Computed values

We ran PBEsol on HSE06 geometries on the aluminum–vacancy pair (VC–AlC) in cubic diamond (C) (charge 0, spin 1/2, about Cs symmetry, nucleus: C with 4 C at 1.53 to 1.54 Å, 2.45 Å from the atom with the most spin, mean of 4 alike) and found that its isotropic ¹³C hyperfine coupling a is 6.59 MHz, its axial ¹³C hyperfine coupling b (A∥ = a + 2b) is 1.86 MHz and its net spin on the atom (in its Voronoi cell) is 0.013 electrons.
When Au on Si's site in 4H-SiC (P63mc) (4H polytype, charge +1, spin 1, on the hexagonal site of Si, about Cs symmetry, nucleus: C with 4 Si at 1.88 to 1.89 Å, 2.92 Å from the atom with the most spin) is calculated with HSE06 hybrid DFT (remark: the ground state is unsure), the isotropic ¹³C hyperfine coupling a is 6.08 MHz, the axial ¹³C hyperfine coupling b (A∥ = a + 2b) is 1.81 MHz, the net spin on the atom (in its Voronoi cell) is 0.032 electrons, the net s spin on the atom (in its PAW sphere) is 0.002 electrons and the net p spin on the atom (in its PAW sphere) is 0.018 electrons.